DFT results

crystal  system  method  remark  molecular ΔE_ads (negative for binding) [eV]
methylated amorphous SiO2 (a model of SiOCH), with 2.8 Si-CH3 and 1.4 OH per nm²  bis(diethylamino)silane adsorbed, 1.45 nm² cell  r²SCAN+rVV10  not checked against measurements; one patch of a glass that a learned potential made; the slab may have a lower form  -1.03
amorphous Si3N4, surface groups: 4.3 NH2/nm² + 4.3 NH/nm²  bis(acetylacetonato)dioxomolybdenum adsorbed on a full inhibitor layer of acetic acid (bound by AcOH + NH2* → C2H3O2* + NH3; 4.3 per nm²), 1.16 nm² supercell  HSE06-D3(BJ)//r²SCAN+rVV10  not checked against measurements; one patch of a glass that a learned potential made; the slab has a lower form  -1.10
bare Ru(0001)  RuO4 adsorbed on a full inhibitor layer of butylamine (bound by BuNH2 → C4H10N* + ½ H2; 2.5 per nm²), 1.57 nm² cell  optB88-vdW//r²SCAN+rVV10  not checked against measurements  -4.58
clean (110) facet of W  methoxo(methyl)bis(methylcyclopentadienyl)hafnium adsorbed on a full inhibitor layer of acetic acid (bound by AcOH → C2H3O2* + ½ H2; 7.4 per nm²), 1.48 nm² supercell  r²SCAN+rVV10  not checked against measurements  -0.65
a-Al2O3 with an OH site density of 7.2 sites/nm²  HCOOH adsorbed, 1.11 nm² supercell  HSE06-D3(BJ)//r²SCAN+rVV10  not checked against measurements; includes a surface proton's move; one patch of a glass that a learned potential made; the slab has a lower form  -1.27